Relaxed structures from a DFT study of B on Si's site next to Sb on Si's site in SiGe (F-43m); an ordered alloy

They can include metastable forms, forms that only their symmetry keeps from distorting, and reference structures, such as a clean host or a free molecule. Many lattices were held, and may come from another functional. Learned potentials proposed many of the starting structures, and made any amorphous part.

A supercell with the defect (1 B, 32 Ge, 1 Sb and 30 Si atoms), relaxed in r2SCAN:
64
Lattice="-0.0001 0 -11.0936 11.0935 0 0.0001 0 -11.0935 0" pbc="T T T"
Ge 8.352 -8.352 -11.086
Ge 5.66 -5.66 -10.978
Si 1.366 -9.739 -9.748
Si 6.931 -9.709 -9.707
Si 4.14 -6.959 -9.675
Si 9.709 -6.931 -9.707
Si 1.36 -4.11 -9.73
Si 6.959 -4.14 -9.675
Si 4.109 -1.361 -9.73
Si 9.738 -1.367 -9.748
Ge 2.763 -11.073 -8.316
Ge 0.001 -8.333 -8.334
Ge 5.55 -8.332 -8.305
Ge 2.759 -5.516 -8.337
Ge 8.332 -5.55 -8.305
Ge 5.516 -2.759 -8.338
Ge 11.073 -2.763 -8.316
Ge 8.333 -0.001 -8.334
Si 4.154 -9.707 -6.931
Si 9.706 -9.706 -6.934
Si 1.382 -6.927 -6.937
Si 6.932 -6.933 -6.931
Si 4.152 -4.152 -6.938
Si 9.707 -4.154 -6.931
Si 1.376 -1.376 -6.936
Si 6.927 -1.382 -6.936
Ge 5.541 -5.541 -5.555
Ge 2.767 -2.768 -5.551
Ge 5.528 -11.086 -5.537
Ge 11.089 -11.089 -5.536
Ge 2.762 -8.344 -5.543
Ge 8.319 -8.319 -5.544
Ge 11.086 -5.528 -5.537
Ge 8.344 -2.762 -5.543
Si 6.929 -9.706 -4.159
Si 4.166 -6.96 -4.188
Si 9.706 -6.93 -4.159
Si 6.96 -4.166 -4.189
Si 1.396 -9.742 -4.124
Si 1.338 -4.085 -4.145
Si 9.742 -1.396 -4.124
Si 4.084 -1.338 -4.145
Ge 2.655 -5.638 -2.891
Ge 5.638 -2.655 -2.892
Ge 8.339 -11.079 -2.776
Ge 5.524 -8.343 -2.767
Ge 11.079 -8.338 -2.776
Ge 8.343 -5.524 -2.768
Ge 0.123 -2.625 -2.631
Ge 2.624 -0.123 -2.631
Si 4.109 -9.745 -1.4
Si 9.745 -9.745 -1.371
Si 1.353 -6.957 -1.377
Si 6.97 -6.971 -1.401
Sb 4.125 -4.124 -1.357
Si 9.744 -4.11 -1.4
Si 6.957 -1.353 -1.377
B 1.338 -1.338 -1.415
Ge 0.12 -0.121 -0.128
Ge 5.532 -11.082 -0.001
Ge 2.771 -8.33 0
Ge 11.082 -5.532 -0.001
Ge 8.329 -2.772 0
Ge 2.495 -2.495 -0.049

A supercell with the defect (1 B, 32 Ge, 1 Sb and 30 Si atoms), relaxed in HSE06:
64
Lattice="-0.0001 0 -11.0936 11.0935 0 0.0001 0 -11.0935 0" pbc="T T T"
Ge 8.352 -8.352 -11.088
Ge 5.658 -5.659 -10.979
Si 1.365 -9.739 -9.749
Si 6.931 -9.708 -9.707
Si 4.139 -6.958 -9.676
Si 9.708 -6.931 -9.708
Si 1.363 -4.111 -9.731
Si 6.958 -4.139 -9.676
Si 4.11 -1.363 -9.731
Si 9.739 -1.365 -9.749
Ge 2.764 -11.075 -8.317
Ge 0.001 -8.333 -8.334
Ge 5.55 -8.332 -8.305
Ge 2.76 -5.516 -8.336
Ge 8.332 -5.55 -8.305
Ge 5.516 -2.76 -8.336
Ge 11.075 -2.764 -8.317
Ge 8.333 -0.001 -8.333
Si 4.154 -9.707 -6.932
Si 9.705 -9.706 -6.934
Si 1.381 -6.927 -6.937
Si 6.932 -6.932 -6.932
Si 4.151 -4.151 -6.936
Si 9.707 -4.154 -6.932
Si 1.376 -1.376 -6.936
Si 6.927 -1.382 -6.937
Ge 5.542 -5.542 -5.554
Ge 5.528 -11.087 -5.536
Ge 11.089 -11.089 -5.535
Ge 2.762 -8.345 -5.543
Ge 8.319 -8.319 -5.544
Ge 11.087 -5.528 -5.536
Ge 2.768 -2.767 -5.549
Ge 8.345 -2.762 -5.543
Si 6.929 -9.706 -4.159
Si 4.165 -6.959 -4.188
Si 9.706 -6.929 -4.159
Si 6.959 -4.165 -4.188
Si 1.396 -9.742 -4.123
Si 1.336 -4.083 -4.143
Si 9.742 -1.396 -4.123
Si 4.082 -1.336 -4.143
Ge 2.657 -5.636 -2.89
Ge 5.636 -2.656 -2.89
Ge 8.338 -11.079 -2.776
Ge 5.523 -8.344 -2.768
Ge 11.08 -8.338 -2.776
Ge 8.343 -5.523 -2.768
Ge 0.126 -2.621 -2.626
Ge 2.621 -0.126 -2.626
Si 4.108 -9.745 -1.4
Si 9.745 -9.745 -1.371
Si 1.353 -6.956 -1.377
Si 6.969 -6.969 -1.403
Sb 4.124 -4.124 -1.358
Si 9.745 -4.109 -1.401
Si 6.956 -1.353 -1.377
B 1.339 -1.339 -1.413
Ge 2.496 -2.496 -0.052
Ge 0.123 -0.123 -0.132
Ge 5.532 -11.082 -0.001
Ge 2.771 -8.33 0
Ge 11.082 -5.532 -0.001
Ge 8.33 -2.771 0

A supercell with the defect (1 B, 32 Ge, 1 Sb and 30 Si atoms), relaxed in PBEsol:
64
Lattice="-0.0001 0 -11.0936 11.0935 0 0.0001 0 -11.0935 0" pbc="T T T"
Ge 8.354 -8.354 -11.086
Ge 5.665 -5.665 -10.974
Si 1.365 -9.74 -9.75
Si 9.74 -1.365 -9.75
Si 6.931 -9.709 -9.707
Si 4.138 -6.959 -9.674
Si 9.709 -6.931 -9.707
Si 1.363 -4.107 -9.734
Si 6.959 -4.138 -9.674
Si 4.106 -1.363 -9.734
Ge 2.764 -11.074 -8.317
Ge 0.001 -8.334 -8.334
Ge 5.55 -8.332 -8.305
Ge 8.332 -5.55 -8.305
Ge 2.758 -5.514 -8.338
Ge 5.514 -2.758 -8.338
Ge 11.073 -2.764 -8.317
Ge 8.334 -0.001 -8.333
Si 4.155 -9.708 -6.931
Si 9.706 -9.707 -6.933
Si 1.382 -6.927 -6.937
Si 6.932 -6.933 -6.931
Si 4.152 -4.152 -6.937
Si 9.708 -4.155 -6.931
Si 1.375 -1.375 -6.938
Si 6.926 -1.382 -6.936
Ge 5.542 -5.542 -5.555
Ge 2.767 -2.767 -5.552
Ge 5.527 -11.088 -5.535
Ge 11.09 -11.09 -5.534
Ge 2.763 -8.344 -5.542
Ge 8.319 -8.319 -5.544
Ge 11.088 -5.528 -5.535
Ge 8.345 -2.763 -5.542
Si 6.93 -9.707 -4.159
Si 4.166 -6.959 -4.188
Si 9.706 -6.93 -4.159
Si 6.959 -4.166 -4.188
Si 1.399 -9.744 -4.122
Si 1.334 -4.077 -4.144
Si 9.743 -1.399 -4.122
Si 4.076 -1.334 -4.144
Ge 2.653 -5.635 -2.894
Ge 5.635 -2.652 -2.895
Ge 8.339 -11.08 -2.776
Ge 5.522 -8.344 -2.768
Ge 11.08 -8.339 -2.776
Ge 8.344 -5.523 -2.768
Ge 0.129 -2.618 -2.623
Ge 2.617 -0.129 -2.622
Si 4.107 -9.748 -1.401
Si 9.748 -9.748 -1.368
Si 1.353 -6.956 -1.377
Si 6.972 -6.973 -1.403
Sb 4.124 -4.124 -1.352
Si 9.748 -4.107 -1.401
Si 6.956 -1.354 -1.377
B 1.334 -1.335 -1.42
Ge 2.486 -2.486 -0.058
Ge 0.128 -0.128 -0.132
Ge 5.532 -11.083 -0.001
Ge 2.772 -8.33 -0.001
Ge 11.083 -5.532 -0.001
Ge 8.33 -2.772 -0.001

A supercell with the defect (1 B, 32 Ge, 1 Sb and 30 Si atoms), relaxed in RPBE:
64
Lattice="-0.0001 0 -11.0936 11.0935 0 0.0001 0 -11.0935 0" pbc="T T T"
Ge 8.354 -8.354 -11.087
Ge 5.668 -5.668 -10.972
Si 1.364 -9.739 -9.75
Si 6.931 -9.709 -9.707
Si 4.138 -6.96 -9.673
Si 9.709 -6.931 -9.707
Si 1.364 -4.109 -9.732
Si 6.96 -4.138 -9.673
Si 4.108 -1.364 -9.732
Si 9.739 -1.364 -9.75
Ge 2.764 -11.073 -8.318
Ge 0.001 -8.333 -8.333
Ge 5.55 -8.332 -8.305
Ge 8.333 -5.55 -8.305
Ge 2.758 -5.514 -8.337
Ge 5.514 -2.758 -8.337
Ge 11.073 -2.763 -8.318
Ge 8.333 -0.001 -8.333
Si 4.155 -9.708 -6.931
Si 9.706 -9.707 -6.933
Si 1.382 -6.927 -6.936
Si 6.933 -6.933 -6.931
Si 4.152 -4.153 -6.936
Si 9.708 -4.155 -6.931
Si 1.375 -1.376 -6.938
Si 6.926 -1.383 -6.936
Ge 5.542 -5.542 -5.555
Ge 2.767 -2.767 -5.552
Ge 5.527 -11.088 -5.536
Ge 11.089 -11.09 -5.534
Ge 2.762 -8.345 -5.543
Ge 8.319 -8.319 -5.544
Ge 11.088 -5.528 -5.536
Ge 8.344 -2.763 -5.544
Si 6.93 -9.707 -4.159
Si 4.167 -6.96 -4.188
Si 9.706 -6.93 -4.159
Si 6.96 -4.167 -4.188
Si 1.399 -9.743 -4.123
Si 1.333 -4.078 -4.144
Si 9.742 -1.4 -4.123
Si 4.077 -1.333 -4.144
Ge 2.651 -5.637 -2.896
Ge 5.637 -2.65 -2.897
Ge 8.339 -11.079 -2.776
Ge 5.523 -8.344 -2.768
Ge 11.079 -8.339 -2.776
Ge 8.344 -5.523 -2.767
Ge 0.126 -2.619 -2.624
Ge 2.618 -0.126 -2.624
Si 4.108 -9.747 -1.402
Si 9.747 -9.747 -1.368
Si 1.353 -6.957 -1.376
Si 6.973 -6.973 -1.404
Si 9.747 -4.108 -1.402
Si 6.957 -1.353 -1.377
B 1.335 -1.335 -1.418
Sb 4.125 -4.125 -1.35
Ge 2.487 -2.486 -0.053
Ge 0.124 -0.124 -0.132
Ge 5.532 -11.083 -0.001
Ge 2.772 -8.33 -0.001
Ge 11.083 -5.532 -0.001
Ge 8.33 -2.772 -0.001
